DFT results

wurtzite GaN, Os_Ga, charge +3, spin 1, about C3v symmetry, nucleus: N with 1 Os at 1.88 Å and 3 Ga at 2.08 Å, 1.88 Å from the atom with the most spin | hybrid DFT (HSE06) | isotropic ¹⁴N hyperfine coupling a: 1.14 MHz | axial ¹⁴N hyperfine coupling b (A∥ = a + 2b): -2.68 MHz | quadrupole coupling eQVzz/h of ¹⁴N: 1.31 MHz | field-gradient asymmetry η: 0.00 | net spin on the atom (in its Voronoi cell): 0.167 electrons | net s spin on the atom (in its PAW sphere): 0.003 electrons
hexagonal La2O3 in #164, v_La–N_O complex, charge -3, spin 1/2, on the O site with 6 La at a mean 2.73 Å, about C1 symmetry, nucleus: N with 5 La at 2.42 to 2.77 Å, part of the defect and with the most spin | PBEsol on HSE06 geometries | isotropic ¹⁴N hyperfine coupling a: 14.8 MHz | axial ¹⁴N hyperfine coupling b (A∥ = a + 2b): 34.4 MHz | quadrupole coupling eQVzz/h of ¹⁴N: 5.38 MHz | net spin on the atom (in its Voronoi cell): 0.845 electrons